With HSE06, we obtain for ScGe2NbO6 (space group Amm2) a calculated smallest valence-to-conduction band gap at the same k-point of 4.029 eV.
Calculations on triclinic PbCuAgGeS₃Se (space group No. 1) with DD-r2SCANH yield a calculated smallest valence-to-conduction band gap at the same k-point of 2.247 eV.
Calculations on tetragonal CHN (at 4.5 GPa) with DD-RSH-CAM yield a calculated smallest valence-to-conduction band gap at the same k-point of 9.931 eV.
With HSE06, we obtain for ilmenite CdSnO3 (space group R-3) (+1.2% biaxial strain in the (10-10) plane) a calculated smallest valence-to-conduction band gap at the same k-point of 2.765 eV. Experiment gives unstrained CdSnO3 (ilmenite, R-3) a band gap of 3.07 eV.